We ran harmonic transition-state theory on RPBE//rev-vdW-DF2 on the elementary step RhH(PF$_3$)$_4$* → RhH(PF$_3$)$_3$* + PF$_3$* on Rh(111) at an P precoverage of 5.1 nm⁻² (1.57 nm² cell) (remark: the surface itself rearranges) and found that its log10 of the backward rate constant in s⁻¹ (300 °C, per site at unit coverages) is 1.5.